wurtzite GaN (P63mc), Ga on N's site, net spin 2 μB at charge 0 and 1 μB at charge -1
functional: DD-r2SCAN
remark: such barriers missed their lab check, and real ones can be far lower
Marcus capture barrier (electron capture at charge 0): 0.03 eV
Marcus capture barrier (hole capture at charge -1): 2.50 eV

silicon (Si), defect pair of a Pt substitutional and a Zn substitutional, N↑ − N↓ equivalent to 0 μB at q = 0 and 1 μB at q = -1
functional: HISS
remark: such barriers missed their lab check, and real ones can be far lower
Marcus capture barrier (electron capture at charge 0): 0.05 eV
Marcus capture barrier (hole capture at charge -1): 1.17 eV

4H-silicon carbide (P6_3mc), defect pair of a C monovacancy and a C monovacancy, first defect on the hexagonal (h) and second on the cubic (k) C site, net magnetic moment 0 μB when the charge is +2 and 1 μB when it is +1
functional: DFT-r2SCAN
remark: such barriers missed their lab check, and real ones can be far lower
Marcus capture barrier (electron capture at charge +2): 0.76 eV
classical capture barrier from the configuration-coordinate curves (hole capture at charge +1): 0.10 eV
Marcus capture barrier (hole capture at charge +1): 0.06 eV

α-quartz silica (P3_221), Si interstitial, overall spin moment 0 μB when the defect charge is +4, 1 μB when it is +3, metastable arrangement when it is +3
functional: DFT-HSE06
remark: one charge is never the lowest (negative U); an unsure charge correction; the carrier changes its orbital on the way; one vibration describes it poorly; from an extrapolated curve; such barriers missed their lab check, and real ones can be far lower
Marcus capture barrier (electron capture at charge +4): 0.14 eV
Marcus capture barrier (hole capture at charge +3): 0.00 eV

corundum (alumina), Sb-for-Al substitution, N↑ − N↓ equivalent to 1 μB at q = +1 and 0 μB at q = 0
functional: DFT-HSE06
remark: one charge is never the lowest (negative U); such barriers missed their lab check, and real ones can be far lower
Marcus capture barrier (electron capture at charge +1): 1.09 eV
classical capture barrier from the configuration-coordinate curves (hole capture at charge 0): 1.56 eV
Marcus capture barrier (hole capture at charge 0): 1.09 eV

monoclinic gallium oxide, N-for-O substitution, O site type: 4 × Ga at mean 2.01 Å, spin polarization 1 μB at q = 0 and 0 μB at q = -1, metastable minimum used for q = 0
functional: DD-r2SCAN
remark: the host also self-traps holes; such barriers missed their lab check, and real ones can be far lower
Marcus capture barrier (hole capture at charge -1): 0.16 eV

monoclinic HfO2 (P21/c), Ni on Hf's site, net spin 2 μB at charge -2 and 1 μB at charge -3
functional: DFT-HSE06
remark: the carrier changes its orbital on the way; one vibration describes it poorly; the host also self-traps holes; from an extrapolated curve; such barriers missed their lab check, and real ones can be far lower
Marcus capture barrier (hole capture at charge -3): 2.34 eV

gallium arsenide (GaAs), Ir interstitial, overall spin moment 2 μB when the defect charge is +1, 1 μB when it is 0, metastable arrangement when it is +1
functional: DFT-HSE06
remark: the spin is unsure; such barriers missed their lab check, and real ones can be far lower
Marcus capture barrier (hole capture at charge 0): 0.01 eV

ordered Hf0.5Zr0.5O2 (Pc), Co-for-Hf substitution, N↑ − N↓ equivalent to 5 μB at q = 0 and 4 μB at q = -1
functional: HISS
remark: the same atoms are lower as another defect; a real capture probably passes through an excited state; the carrier changes its orbital on the way; the host also self-traps holes; such barriers missed their lab check, and real ones can be far lower
Marcus capture barrier (hole capture at charge -1): 0.01 eV

diamond (carbon), defect pair of a Ge substitutional and a C vacancy, N↑ − N↓ equivalent to 1 μB at q = +1 and 2 μB at q = 0
functional: HISS
remark: such barriers missed their lab check, and real ones can be far lower
Marcus capture barrier (hole capture at charge 0): 0.31 eV

zinc-blende Si0.5Ge0.5, Co-for-Si substitution, atomically ordered alloy, net magnetization 2 μB/cell (q = -1), 3 μB/cell (q = -2)
functional: DFT-HSE06
remark: other motions may carry the capture; such barriers missed their lab check, and real ones can be far lower
Marcus capture barrier (hole capture at charge -2): 0.75 eV

A-lanthanum oxide, Mn-for-La substitution, N↑ − N↓ equivalent to 4 μB at q = 0 and 5 μB at q = -1
functional: DD-r2SCAN
remark: the carrier changes its orbital on the way; one vibration describes it poorly; other motions may carry the capture; the host also self-traps holes; such barriers missed their lab check, and real ones can be far lower
Marcus capture barrier (hole capture at charge -1): 0.02 eV

beta-silicon nitride (P6_3/m), Sb-for-N substitution, 3-fold Si-coordinated N site, mean distance 1.74 Å, total magnetic moment 0 μB for q = 0 and 1 μB for q = -1
functional: DFT-HSE06
remark: it has rearranged away from the named sites; one charge is never the lowest (negative U); the carrier changes its orbital on the way; such barriers missed their lab check, and real ones can be far lower
Marcus capture barrier (electron capture at charge 0): 0.05 eV
Marcus capture barrier (hole capture at charge -1): 2.30 eV

wurtzite ZnO (P63mc), interstitial N, net spin 1 μB at charge +2 and 2 μB at charge +1, in a metastable form at charge +2
functional: DFT-HSE06
remark: one charge is never the lowest (negative U); from an extrapolated curve; such barriers missed their lab check, and real ones can be far lower
Marcus capture barrier (electron capture at charge +2): 0.32 eV
Marcus capture barrier (hole capture at charge +1): 0.29 eV

germanium (Ge), Au substitutional, N↑ − N↓ equivalent to 1 μB at q = 0 and 0 μB at q = -1
functional: HISS
remark: the spin is unsure; other motions may carry the capture; such barriers missed their lab check, and real ones can be far lower
Marcus capture barrier (hole capture at charge -1): 0.12 eV

wurtzite AlN (P63mc), N on Al's site, net spin 1 μB at charge +1 and 0 μB at charge 0
functional: DFT-HSE06
remark: the carrier changes its orbital on the way; such barriers missed their lab check, and real ones can be far lower
Marcus capture barrier (hole capture at charge 0): 0.21 eV

IGZO (InGaZnO4) (P2/m), defect pair of an O monovacancy and a Zn monovacancy, cation-ordered model, O sublattice site surrounded by 2 Ga + 2 Zn at 1.99 Å on average, spin moment 0 μB at charge +2 and 1 μB at charge +1, higher-energy local minimum at charge +2
functional: DD-r2SCAN
remark: may be a broken-symmetry spin state; one charge is never the lowest (negative U); such barriers missed their lab check, and real ones can be far lower
Marcus capture barrier (electron capture at charge +2): 0.70 eV
Marcus capture barrier (hole capture at charge +1): 0.01 eV

rutile titanium dioxide, Ag-for-Ti substitution, N↑ − N↓ equivalent to 0 μB at q = +1 and 1 μB at q = 0
functional: DFT-r2SCAN
remark: the same atoms are lower as another defect; depends on the cell's size; such barriers missed their lab check, and real ones can be far lower
Marcus capture barrier (electron capture at charge +1): 0.65 eV